{"compound": "amorphous In-Ga-Zn oxide (In:Ga:Zn = 10:1:1)", "system": "In atom (bonded to 5 O; 3.40 Å from the defect) at an O vacancy with one H 2.3 Å away (charge -1; as H on metal; the missing O was bonded to 3 In; the metals nearest to the vacant site are In at 1.5 Å, In at 1.9 Å, In at 2.3 Å, In at 3.1 Å and In at 3.5 Å)", "method": "r2SCAN meta-GGA", "remark": "such values missed their lab check, which had only other elements; a learned potential made the glass; it may ionize in a larger cell; metals trap two of the electrons, and in HSE06 such forms are almost never as stable as charge +1", "quadrupole coupling C_Q of ¹¹⁵In [MHz]": 137, "field-gradient asymmetry η": 0.67}
{"compound": "a-In-Ga-O (cation ratio In:Ga = 2:1)", "system": "In atom (bonded to 5 O and 1 H; to 6 O without the defect; 2.07 Å from the defect) at an O vacancy holding one H (charge -1; as H on metal; the missing O was bonded to 4 In; nearest metals In at 2.1 Å, In at 2.2 Å, In at 2.3 Å, In at 2.4 Å and Ga at 2.7 Å)", "method": "r2SCAN meta-GGA", "remark": "such values missed their lab check, which had only other elements; a learned potential made the glass; it may ionize in a larger cell; metals trap two of the electrons, and in HSE06 such forms are almost never as stable as charge +1; the sign means little, as η is near 1", "quadrupole coupling C_Q of ¹¹⁵In [MHz]": 255, "field-gradient asymmetry η": 0.91}
{"compound": "amorphous In-Ga-Zn oxide (In:Ga:Zn = 2:1:1)", "system": "In atom (bonded to 6 O; 3.60 Å from the defect) at an O vacancy holding one H (charge +1; as H on metal; the missing O was bonded to 1 In, 2 Ga and 1 Zn; nearest metals Ga at 1.8 Å, Zn at 1.8 Å, In at 2.2 Å, Ga at 2.9 Å and In at 3.7 Å)", "method": "HSE06 on r2SCAN geometries", "remark": "such values missed their lab check, which had only other elements; a learned potential made the glass", "quadrupole coupling C_Q of ¹¹⁵In [MHz]": -161}
{"compound": "amorphous InGaZnO4 (cooled at 3 K/ps)", "system": "In atom (with a share of the trapped electrons; neighbours O at 2.12, 2.22, 2.27 and 2.33 Å; nearest metal In at 2.86 Å; 1.78 Å from the defect) at an O vacancy holding one H (charge -1; as H on metal; the missing O was bonded to 2 In and 1 Zn; nearest metals In at 1.8 Å, In at 1.9 Å, Zn at 2.2 Å, Ga at 3.3 Å and Zn at 3.5 Å)", "method": "r2SCAN meta-GGA", "remark": "such values missed their lab check, which had only other elements; a learned potential made the glass; it may ionize in a larger cell; metals trap two of the electrons, and in HSE06 such forms are almost never as stable as charge +1", "quadrupole coupling C_Q of ¹¹⁵In [MHz]": -194, "field-gradient asymmetry η": 0.64}
{"compound": "amorphous In-Ga-Zn-O (In:Ga:Zn = 2:3:1)", "system": "In atom (bonded to 6 O; 3.24 Å from the defect) at interstitial H (charge -1; as H on metal; nearest metals Ga at 1.5 Å, Ga at 2.5 Å, Ga at 2.7 Å, In at 2.9 Å and In at 3.2 Å)", "method": "LAK on r2SCAN geometries", "remark": "such values missed their lab check, which had only other elements; a learned potential made the glass; usually not the lowest form at this charge; the sign means little, as η is near 1", "quadrupole coupling C_Q of ¹¹⁵In [MHz]": -111}
{"compound": "a-In-Zn-O (cation ratio In:Zn = 2:1)", "system": "In atom (bonded to 6 O; 3.95 Å from the defect) at an O vacancy holding one H (charge +1; as H on metal; the missing O was bonded to 3 In; nearest metals In at 2.0 Å, In at 2.3 Å, In at 2.4 Å, In at 3.1 Å and In at 3.2 Å)", "method": "LAK on r2SCAN geometries", "remark": "such values missed their lab check, which had only other elements; a learned potential made the glass; the structure isn't a minimum in HSE06", "quadrupole coupling C_Q of ¹¹⁵In [MHz]": -156}
{"compound": "amorphous In-Ga-Zn oxide (In:Ga:Zn = 5:1:3)", "system": "In atom (bonded to 6 O at 2.12 to 2.42 Å), defect-free, quenched sample 6", "method": "r2SCAN with semicore states", "remark": "such values missed their lab check, which had only other elements; a learned potential made the glass", "quadrupole coupling C_Q of ¹¹⁵In [MHz]": -167}
{"compound": "amorphous In-Ga-Zn-O (In:Ga:Zn = 2:1:3)", "system": "In atom (bonded to 6 O at 2.08 to 2.30 Å), pristine structure from quench run 6", "method": "r2SCAN with semicore states", "remark": "such values missed their lab check, which had only other elements; a learned potential made the glass", "quadrupole coupling C_Q of ¹¹⁵In [MHz]": -255}
{"compound": "a-In-Ga-O (cation ratio In:Ga = 3:1)", "system": "In atom (bonded to 6 O at 2.14 to 2.30 Å), pristine structure from quench run 5", "method": "LAK on r2SCAN geometries", "remark": "such values missed their lab check, which had only other elements; a learned potential made the glass; the sign means little, as η is near 1", "quadrupole coupling C_Q of ¹¹⁵In [MHz]": 176}
{"compound": "amorphous In-Ga-Zn-O (In:Ga:Zn = 1:3:6)", "system": "In atom (bonded to 6 O; 2.67 Å from the defect) at an O vacancy holding two H (charge +2; as one H on metal and a hydroxyl; the missing O was bonded to 2 Ga and 1 Zn; nearest metals Ga at 1.8 Å, Ga at 1.9 Å, Zn at 2.6 Å, Zn at 3.2 Å and Ga at 3.4 Å)", "method": "r2SCAN meta-GGA", "remark": "such values missed their lab check, which had only other elements; a learned potential made the glass", "quadrupole coupling C_Q of ¹¹⁵In [MHz]": -242, "field-gradient asymmetry η": 0.76}
{"compound": "a-In-Zn-O (cation ratio In:Zn = 5:1)", "system": "In atom (bonded to 5 O; 2.20 Å from the defect) at an O vacancy holding one H (charge +1; as H on metal; the missing O was bonded to 4 In; nearest metals In at 2.1 Å, In at 2.2 Å, In at 2.2 Å, In at 2.4 Å and In at 3.8 Å)", "method": "LAK on r2SCAN geometries", "remark": "such values missed their lab check, which had only other elements; a learned potential made the glass; includes a lasting rearrangement of the glass", "quadrupole coupling C_Q of ¹¹⁵In [MHz]": 209}
{"compound": "amorphous In-Ga-Zn-O (In:Ga:Zn = 3:2:1)", "system": "In atom (bonded to 6 O; 3.94 Å from the defect) at an O vacancy (charge +2; the missing O was bonded to 1 In and 2 Ga; nearest metals In at 2.2 Å, Ga at 2.4 Å, Ga at 3.2 Å, In at 3.7 Å and Ga at 3.8 Å)", "method": "LAK on r2SCAN geometries", "remark": "such values missed their lab check, which had only other elements; a learned potential made the glass", "quadrupole coupling C_Q of ¹¹⁵In [MHz]": -147}
{"compound": "a-In-Ga-O (cation ratio In:Ga = 1:2)", "system": "In atom (bonded to 5 O at 2.07 to 2.39 Å), pristine structure from quench run 4", "method": "r2SCAN with semicore states", "remark": "such values missed their lab check, which had only other elements; a learned potential made the glass; the sign means little, as η is near 1", "quadrupole coupling C_Q of ¹¹⁵In [MHz]": 135}
{"compound": "a-In-Zn-O (cation ratio In:Zn = 1:2)", "system": "In atom (with a share of the trapped electrons; neighbours O at 2.13, 2.15, 2.31 and 2.49 Å; nearest metal Zn at 2.71 Å; 1.71 Å from the defect) at an O vacancy with one H 3.9 Å away (charge -1; as H on metal; the missing O was bonded to 1 In and 3 Zn; the metals nearest to the vacant site are In at 1.7 Å, Zn at 1.8 Å, In at 2.4 Å, In at 2.5 Å and Zn at 3.2 Å)", "method": "LAK on r2SCAN geometries", "remark": "such values missed their lab check, which had only other elements; a learned potential made the glass; it may ionize in a larger cell; metals trap two of the electrons, and in HSE06 such forms are almost never as stable as charge +1; includes a lasting rearrangement of the glass; the sign means little, as η is near 1", "quadrupole coupling C_Q of ¹¹⁵In [MHz]": -259, "field-gradient asymmetry η": 0.87}
{"compound": "amorphous In2O3", "system": "In atom (bonded to 5 O; 2.54 Å from the defect) at interstitial H (charge -1; as a hydroxyl; nearest metals In at 2.5 Å, In at 2.6 Å, In at 2.8 Å, In at 2.8 Å and In at 3.0 Å)", "method": "HSE06 on r2SCAN geometries", "remark": "such values missed their lab check, which had only other elements; a learned potential made the glass; it may ionize in a larger cell; metals trap two of the electrons, and in HSE06 such forms are almost never as stable as charge +1; includes a lasting rearrangement of the glass", "quadrupole coupling C_Q of ¹¹⁵In [MHz]": -245}
{"compound": "amorphous In-Ga-Zn-O (In:Ga:Zn = 5:1:6)", "system": "In atom (bonded to 6 O; 3.98 Å from the defect) at an O vacancy (charge 0; the missing O was bonded to 4 Zn; nearest metals Zn at 1.6 Å, Zn at 1.6 Å, Zn at 1.7 Å, Zn at 2.1 Å and Ga at 3.5 Å)", "method": "LAK on r2SCAN geometries", "remark": "such values missed their lab check, which had only other elements; a learned potential made the glass", "quadrupole coupling C_Q of ¹¹⁵In [MHz]": 224}
{"compound": "amorphous In-Ga-Zn-O (In:Ga:Zn = 3:1:1)", "system": "In atom (bonded to 6 O; 3.42 Å from the defect) at an O vacancy holding two H (charge 0; as two H on metals; the missing O was bonded to 1 In and 2 Ga; nearest metals Ga at 2.0 Å, Ga at 2.2 Å, In at 2.7 Å, In at 3.4 Å and In at 3.6 Å)", "method": "LAK on r2SCAN geometries", "remark": "such values missed their lab check, which had only other elements; a learned potential made the glass", "quadrupole coupling C_Q of ¹¹⁵In [MHz]": -275}
{"compound": "amorphous In-Ga oxide (In:Ga = 1:1)", "system": "In atom (bonded to 5 O; 3.44 Å from the defect) at interstitial H (charge -1; as a hydroxyl; nearest metals Ga at 2.3 Å, Ga at 2.5 Å, In at 2.5 Å, In at 3.2 Å and In at 3.2 Å)", "method": "HSE06 on r2SCAN geometries", "remark": "such values missed their lab check, which had only other elements; a learned potential made the glass; metals trap two of the electrons, and in HSE06 such forms are almost never as stable as charge +1; includes a lasting rearrangement of the glass", "quadrupole coupling C_Q of ¹¹⁵In [MHz]": 211}
{"compound": "amorphous In-Zn oxide (In:Zn = 1:3)", "system": "In atom (bonded to 6 O; 2.74 Å from the defect) at interstitial H (charge +1; as a hydroxyl; nearest metals Zn at 2.3 Å, Zn at 2.4 Å, In at 2.7 Å, Zn at 2.9 Å and Zn at 3.2 Å)", "method": "LAK on r2SCAN geometries", "remark": "such values missed their lab check, which had only other elements; a learned potential made the glass; includes a lasting rearrangement of the glass", "quadrupole coupling C_Q of ¹¹⁵In [MHz]": 253}
{"compound": "amorphous In-Zn oxide (In:Zn = 1:1)", "system": "In atom (bonded to 6 O; 3.58 Å from the defect) at an O vacancy holding one H (charge +1; as H on metal; the missing O was bonded to 2 In and 2 Zn; nearest metals Zn at 1.9 Å, In at 2.1 Å, Zn at 2.6 Å, In at 3.0 Å and In at 3.6 Å)", "method": "HSE06 on r2SCAN geometries", "remark": "such values missed their lab check, which had only other elements; a learned potential made the glass", "quadrupole coupling C_Q of ¹¹⁵In [MHz]": -245}